We ran DFT (r2SCAN) on Tl3In5S8 in Cc and found that its magnetic moment is 0.00 Bohr magnetons per atom. We ran DFT (r2SCAN) on NaCuTe in I41md and found that its magnetic moment is 0.00 Bohr magnetons per atom. We ran DFT (r2SCAN) on NiPt2B in Pnma (remark: the magnetic order is undecided) and found that its magnetic moment is 0.14 Bohr magnetons per atom. We ran hybrid DFT (HSE06) on ordered Ga0.5Al0.5As in P6_3mc and found that its magnetic moment is 0.00 Bohr magnetons per atom.